Crystal  Theory  Remark  Double donor level (1+/2+) above E$_{v}$ [eV]  Double donor level (1+/2+) below E$_{c}$ [eV]  (+2/+1) transition level referenced to vacuum [eV]  Donor level (0/1+) above E$_{v}$ [eV]  Donor ionization energy (0/1+) [eV]  (+1/0) transition level referenced to vacuum [eV]
platinum atom replacing molybdenum in a free-standing 2H-MoS$_{2}$ monolayer  HSE  such values missed their lab check  -0.45  2.67  -6.82  0.57  1.66  -5.81